Calculated properties

r²SCAN run on CSi3 (P-6m2), +2.25% biaxial strain in the (0001) plane, other dimensions held (remark: without LO-TO splitting) finished: highest zone-center phonon = 740 cm-1
r2SCAN+D3(BJ) run on trigonal HfW3S6Te2 (P3m1) (remark: without LO-TO splitting) finished: highest zone-center phonon = 412 cm-1
PET-OMat-S (machine-learned potential) run on tetragonal Cd5Al3 (P4/mmm) (remark: without LO-TO splitting) finished: highest zone-center phonon = 178 cm-1
r²SCAN run on CsPbSb (R3m) (remark: without LO-TO splitting) finished: highest zone-center phonon = 142 cm-1
PET-MAD-S 1.6 (machine-learned potential) run on Nb3Ru (Immm) (remark: without LO-TO splitting) finished: highest zone-center phonon = 224 cm-1
MACE-MPA-0 (machine-learned potential) run on Ge6SiC (R3m), -0.5% uniaxial strain along [0001] (remark: without LO-TO splitting) finished: highest zone-center phonon = 540 cm-1
r²SCAN run on orthorhombic Sr2PdPtGe6 (Amm2) (remark: without LO-TO splitting) finished: highest zone-center phonon = 235 cm-1
PET-OMAD-S+D3(BJ) (machine-learned potential) run on tetragonal CdSb2 (P4_32_12) (remark: without LO-TO splitting) finished: highest zone-center phonon = 191 cm-1
GGA-PBEsol run on K2TeS2 (Cmc21), on the lattice of Rb2TeS2 (remark: without LO-TO splitting) finished: highest zone-center phonon = 314 cm-1
r2SCAN+D3(BJ) run on RbTe (Pbam) (remark: without LO-TO splitting) finished: highest zone-center phonon = 166 cm-1
PET-OMat-S (machine-learned potential) run on GaAl3P3Sb (Cm) (remark: without LO-TO splitting) finished: highest zone-center phonon = 410 cm-1
HSE06 run on Pt2Au (I4/mmm) (remark: without LO-TO splitting) finished: highest zone-center phonon = 160 cm-1